Computed values

## MoNiB₂ in No. 62, (001) surface, spin-restricted
r2SCAN results
work function φ: 5.0 eV

## TaNiAs₂ in No. 62, (001) surface, spin-restricted
r2SCAN results
work function φ: 5.2 eV

## PrPd₂Al₃ in No. 191, (112̄0) surface
r2SCAN results
work function φ: 3.9 eV

## PrRh₂Si₂ in No. 139, (105) surface
r2SCAN results
work function φ: 3.7 eV